{"formula": "gaseous AlMePh", "case": "name: methyl(phenyl)aluminium", "xc": "ωB97M-V//ωB97X-D3(BJ)", "Al 3p share of the orbital emptied by vertical ionization [%]": 42, "Al 3s share of the orbital emptied by vertical ionization [%]": 28, "C 2p share of the orbital emptied by vertical ionization [%]": 14, "C 2s share of the orbital emptied by vertical ionization [%]": 4, "share of the orbital emptied by vertical ionization that lies outside the free atoms' occupied shells [%]": 7, "root-mean-square radius of the orbital emptied by vertical ionization [Å]": 1.9}
{"formula": "gaseous AlMe2(AsH3)", "case": "name: (arsine)dimethylaluminium", "xc": "ωB97M-V//ωB97X-D3(BJ)", "Al 3p share of the orbital emptied by vertical ionization [%]": 46, "Al 3s share of the orbital emptied by vertical ionization [%]": 21, "H 1s share of the orbital emptied by vertical ionization [%]": 11, "C 2p share of the orbital emptied by vertical ionization [%]": 8, "share of the orbital emptied by vertical ionization that lies outside the free atoms' occupied shells [%]": 8, "root-mean-square radius of the orbital emptied by vertical ionization [Å]": 2.1}